- trigonal ordered Rb0.5Na2.5As (P-3m1, trigonal): r²SCAN+rVV10 ΔHf -0.52 eV/atom